Calculated properties

C-doped BAs (F-43m, 6.25% of B sites substituted, 2.3×10²¹ cm⁻³) (neutral dopants in a periodic supercell, undoped r2SCAN lattice parameters, without SOC) was studied in TASK on r²SCAN geometries (remark: not checked against measurements), where its doping-induced shift of the lowest level of the split conduction band edge equals -0.265 eV, its spectral weight of the lowest CBM-derived level equals 83 %, its shift with doping of the next-to-lowest level of the split conduction band minimum (CBM) equals 0.642 eV and its spectral weight of the second-lowest sublevel of the split CBM equals 15 %. Within HSE06 on r²SCAN+rVV10 geometries, 2H-phase WSe2 (P63/mmc) with 6.25% substitution of F for Se (dopant density 2.0×10²¹ cm⁻³) (bulk vdW solid, neutral dopant array, undoped-host lattice parameters from r2SCAN+rVV10, site point group m, SOC off) (remark: not checked against measurements; another form is close in energy, and other methods may prefer it) is found to have an energy change from undoped to doped crystal for the lowest majority-spin sublevel of the conduction band minimum of -0.030 eV, a spectral weight of the lowest majority-spin level of the split conduction band minimum of 45 %, a majority-spin energy shift due to doping of the second-lowest-lying level of the split conduction band bottom of 0.011 eV, a spectral weight of the second-lowest CBM-derived level (majority spin) of 8 %, a shift on doping of the third-lowest level of the split conduction band edge (majority spin) of 0.163 eV and a third-lowest split CB-edge level spectral weight, majority spin of 21 %. Within LAK on r²SCAN geometries, the 3C polytype of SiC (F-43m) with lead substituting for 6.25% of the carbon at a dopant density of 3.0×10²¹ cm⁻³ (neutral dopants in a periodic supercell, undoped r2SCAN lattice parameters, without SOC) (remark: not checked against measurements; the doped cell is a semimetal; the conduction band edge is ill-defined) is found to have a doping-induced shift of the lowest level of the split conduction band edge of -1.104 eV, a spectral weight of the lowest CBM-derived level of 29 %, a shift with doping of the next-to-lowest level of the split conduction band minimum (CBM) of 0.275 eV and a spectral weight of the second-lowest sublevel of the split CBM of 62 %. Within r2SCAN, AlP (F-43m) with Ge on 6.25% of the P sites (1.5×10²¹ cm⁻³) (periodic array of neutral dopants, at the undoped r2SCAN lattice, no spin-orbit coupling) (remark: not checked against measurements; its carriers are neither clearly free nor bound) is found to have a doping-induced shift of the lowest level of the split conduction band edge of 0.034 eV, a spectral weight of the lowest CBM-derived level of 33 %, a shift with doping of the next-to-lowest level of the split conduction band minimum (CBM) of 0.095 eV and a spectral weight of the second-lowest sublevel of the split CBM of 66 %. GaAlAs2:S (P-4m2, [S] = 3.4×10²⁰ cm⁻³, 1.56% of As sites) (ordered-alloy model without spin-orbit coupling, periodic arrangement of neutral dopant atoms, undoped bulk r2SCAN cell dimensions) was studied in LAK on r²SCAN geometries (remark: not checked against measurements), where its doping-induced shift of the lowest level of the split conduction band edge equals -0.134 eV, its spectral weight of the lowest CBM-derived level equals 36 %, its shift with doping of the next-to-lowest level of the split conduction band minimum (CBM) equals -0.028 eV, its spectral weight of the second-lowest sublevel of the split CBM equals 49 %, its doping-induced shift of the third-lowest CBM sublevel equals 0.092 eV and its spectral weight of level 3 (third-lowest in energy) of the split conduction band edge equals 11 %. Within HSE06 on r²SCAN geometries, BN in the cubic F-43m structure with 6.25% of the N atoms replaced by Ge (5.3×10²¹ cm⁻³) (periodic impurity array (q = 0), undoped r2SCAN latt. params., site sym. -43m, w/o SOC) (remark: not checked against measurements; another form is close in energy, and other methods may prefer it; its carriers are neither clearly free nor bound) is found to have a doping-induced shift of the lowest sublevel of the split E_c (minority spin, ↓) of -0.090 eV, a spectral wt. (lowest CB-edge sublevel, minority spin) of 29 %, a ΔE on doping, 2nd-lowest split CBM level (minority spin) of 0.193 eV and a spectral weight of the second-lowest-energy component of the split conduction band minimum in the minority-spin channel of 64 %. InGaZnO4:Sb (R3m) at a doping concentration of 4.9×10²⁰ cm⁻³ (4% of In replaced) (layered Ga/Zn ordering, periodically repeated neutral impurities, r2SCAN lattice of the pure host crystal, spin-orbit coupling not included) was studied in LAK on r²SCAN geometries (remark: not checked against measurements; the conduction band edge is ill-defined), where its doping-induced shift of the lowest level of the split conduction band edge equals -0.543 eV, its spectral weight of the lowest CBM-derived level equals 45 %, its shift with doping of the next-to-lowest level of the split conduction band minimum (CBM) equals 0.374 eV and its spectral weight of the second-lowest sublevel of the split CBM equals 54 %. P63mc 4H-SiC with 1.56% substitution of C by O (7.6×10²⁰ cm⁻³) (charge-neutral periodic doping, quasicubic site bonded to 4 silicon atoms, cell fixed to the undoped r2SCAN lattice, dopant site symmetry m, no spin-orbit interaction) was studied in r2SCAN (remark: not checked against measurements; another form is close in energy, and other methods may prefer it), where its doping-induced shift of the lowest level of the split conduction band edge equals 0.002 eV, its spectral weight of the lowest CBM-derived level equals 62 %, its shift with doping of the next-to-lowest level of the split conduction band minimum (CBM) equals 0.097 eV, its spectral weight of the second-lowest sublevel of the split CBM equals 14 %, its doping-induced shift of the third-lowest CBM sublevel equals 0.443 eV and its spectral weight of level 3 (third-lowest in energy) of the split conduction band edge equals 12 %. the F-43m AlSb host with germanium incorporated at 3.12% of the aluminum lattice positions (5.4×10²⁰ cm⁻³) (without spin-orbit coupling, r2SCAN+rVV10 cell size and shape kept as before doping, periodically spaced neutral dopants) was studied in LAK on r²SCAN geometries (remark: not checked against measurements), where its doping-induced shift of the lowest sublevel of the split E_c (minority spin, ↓) equals -0.313 eV, its spectral wt. (lowest CB-edge sublevel, minority spin) equals 14 %, its ΔE on doping, 2nd-lowest split CBM level (minority spin) equals 0.025 eV and its spectral weight of the second-lowest-energy component of the split conduction band minimum in the minority-spin channel equals 82 %. MgZnO2 (Pmc21) with 12.5% of the Mg sites occupied by Mo (2.6×10²¹ cm⁻³) (ordered alloy, periodic array of neutral dopants, at the undoped r2SCAN lattice, site symmetry 1, no spin-orbit coupling) was studied in TASK on r²SCAN geometries (remark: not checked against measurements; the host is distorted throughout the cell; another form is close in energy, and other methods may prefer it; the conduction band edge is ill-defined), where its energy change from undoped to doped crystal for the lowest majority-spin sublevel of the conduction band minimum equals -1.973 eV, its spectral weight of the lowest majority-spin level of the split conduction band minimum equals 23 %, its majority-spin energy shift due to doping of the second-lowest-lying level of the split conduction band bottom equals 0.295 eV, its spectral weight of the second-lowest CBM-derived level (majority spin) equals 28 %, its shift on doping of the third-lowest level of the split conduction band edge (majority spin) equals 0.723 eV and its third-lowest split CB-edge level spectral weight, majority spin equals 27 %. the F-43m InSb host with sulfur incorporated at 3.12% of the antimony lattice positions (4.5×10²⁰ cm⁻³) (without spin-orbit coupling, r2SCAN+rVV10 cell size and shape kept as before doping, periodically spaced neutral dopants) was studied in HSE06 on r²SCAN geometries (remark: not checked against measurements), where its doping-induced shift of the lowest level of the split conduction band edge equals -0.243 eV, its spectral weight of the lowest CBM-derived level equals 85 %, its shift with doping of the next-to-lowest level of the split conduction band minimum (CBM) equals 0.519 eV and its spectral weight of the second-lowest sublevel of the split CBM equals 11 %. Within r2SCAN, the F-43m SiGe host with vanadium incorporated at 3.12% of the silicon lattice positions (7.3×10²⁰ cm⁻³) (ordered-alloy model without spin-orbit coupling, periodic arrangement of neutral dopant atoms, undoped bulk r2SCAN cell dimensions) (remark: not checked against measurements) is found to have an energy change from undoped to doped crystal for the lowest majority-spin sublevel of the conduction band minimum of 0.036 eV, a spectral weight of the lowest majority-spin level of the split conduction band minimum of 78 %, a majority-spin energy shift due to doping of the second-lowest-lying level of the split conduction band bottom of 0.485 eV and a spectral weight of the second-lowest CBM-derived level (majority spin) of 10 %. Within LAK on r²SCAN geometries, AlAs (F-43m) with S on 6.25% of the As sites (1.4×10²¹ cm⁻³) (periodic array of neutral dopants, at the undoped r2SCAN lattice, no spin-orbit coupling) (remark: not checked against measurements) is found to have a doping-induced shift of the lowest level of the split conduction band edge of -0.167 eV, a spectral weight of the lowest CBM-derived level of 31 %, a shift with doping of the next-to-lowest level of the split conduction band minimum (CBM) of -0.013 eV and a spectral weight of the second-lowest sublevel of the split CBM of 66 %. Within r2SCAN, the F-43m AlP host with tellurium incorporated at 1.56% of the phosphorus lattice positions (3.8×10²⁰ cm⁻³) (neutral dopants in a periodic supercell, undoped r2SCAN lattice parameters, without SOC) (remark: not checked against measurements) is found to have a doping-induced shift of the lowest level of the split conduction band edge of -0.116 eV, a spectral weight of the lowest CBM-derived level of 33 %, a shift with doping of the next-to-lowest level of the split conduction band minimum (CBM) of 0.007 eV and a spectral weight of the second-lowest sublevel of the split CBM of 67 %. Within TASK on r²SCAN geometries, 4H-SiC (P63mc) with O on 1.56% of the Si sites (7.6×10²⁰ cm⁻³) (periodic array of neutral dopants, site beside 4 C (hexagonal), at the undoped r2SCAN lattice, site symmetry m, no spin-orbit coupling) (remark: not checked against measurements; another form is close in energy, and other methods may prefer it) is found to have a doping-induced shift of the lowest sublevel of the split E_c (minority spin, ↓) of -0.002 eV, a spectral wt. (lowest CB-edge sublevel, minority spin) of 28 %, a ΔE on doping, 2nd-lowest split CBM level (minority spin) of 0.092 eV, a spectral weight of the second-lowest-energy component of the split conduction band minimum in the minority-spin channel of 56 %, a third-lowest conduction band edge sublevel shift on doping (minority spin) of 0.405 eV and a share of spectral weight in the third-lowest sublevel of the split CBM, minority spin of 7 %. heavily Mn-doped 4H-SiC (P6_3mc) with 6.25% substitution on the Si sublattice (3.0×10²¹ cm⁻³) (ordered array of neutral impurities on quasi-cubic (k) sites, 4 nearest-neighbor C, pure host's r2SCAN lattice, local symmetry 3m, spin-orbit coupling neglected) was studied in HSE06 on r²SCAN geometries (remark: not checked against measurements; another form is close in energy, and other methods may prefer it; the conduction band edge is ill-defined), where its energy change from undoped to doped crystal for the lowest majority-spin sublevel of the conduction band minimum equals 0.052 eV, its spectral weight of the lowest majority-spin level of the split conduction band minimum equals 47 %, its majority-spin energy shift due to doping of the second-lowest-lying level of the split conduction band bottom equals 0.416 eV, its spectral weight of the second-lowest CBM-derived level (majority spin) equals 16 %, its shift on doping of the third-lowest level of the split conduction band edge (majority spin) equals 0.537 eV and its third-lowest split CB-edge level spectral weight, majority spin equals 11 %.